Calculated properties

Sc4InS6 in Cmcm / r2SCAN+rVV10 / B_0 52 GPa
ScWP3O12 in R-3, no. 148 / r²SCAN / B_0 56 GPa
Cr4V11 in P42/mnm, no. 136 / r²SCAN / B_0 214 GPa
chalcopyrite magnesium silicon arsenide / r2SCAN+rVV10 / B_0 67 GPa
Ga2Mn6C in P4/mmm, no. 123 / r²SCAN / B_0 100 GPa
Rh7Cr3 in C2/m, no. 12 / r²SCAN / B_0 219 GPa
apatite-type Ba5As3O12F / r2SCAN+rVV10 / B_0 69 GPa
BeCu4Er in R3m, no. 160 / r²SCAN / B_0 125 GPa